Computed values

HSE06 predicts that ordered SrCd0.5Zn0.5OSe (space group P3m1, no. 156) has a C13 of 37.50 GPa, a C33 of 81.17 GPa, a C44 of 26.87 GPa, a ν_VRH of 0.296, a vL (polycrystal) of 4.276 km/s and a transverse acoustic velocity vT in polycrystalline form of 2.302 km/s.

r2SCAN predicts that Be3Hg2Zn3S8 (space group P3m1) has a conduction-band effective mass of 0.26 mₑ.

r2SCAN predicts that dibarium trisilicate (Ba2Si3O8) (space group P2_1, no. 4) (-1.5% biaxial strain in the (001) plane) (remark: without LO-TO splitting) has a highest Γ-point phonon frequency of 1167 1/cm.

MACE-MPA-0 (machine-learned potential) predicts that Y6In2N (space group Fm-3m, no. 225) (remark: without LO-TO splitting) has a highest Γ-point phonon frequency of 329 1/cm.

rev-vdW-DF2 predicts that SrGaSiH (space group P3m1, no. 156) (+2.4% biaxial strain in the (10-10) plane, other dimensions held) (remark: doubtful) has a direction-averaged hole mass mh (harmonic mean) of 0.696 mₑ.

r2SCAN gives cubic perovskite SrTaO3 (space group Pm-3m) (+1.5% biaxial strain in the (110) plane) a volume of 13.3 Å3/atom.

PBEsol gives BaYMn4P4 (space group P4/mmm, no. 123) an a of 3.781 Å, a lattice parameter c of 11.12 Å, a volumetric mass density of 5.955 g/cm^3, a ⟨dNN⟩ of 2.411 Å, a shortest center-to-vertex distance in the Ba coordination polyhedron of 3.283 Å and a distance from Ba to its farthest first-shell neighbor of 3.781 Å.

HSE06 gives Sr2UCoO6 (space group Fm-3m, no. 225) a net magnetization of 0.30 μ_B/atom.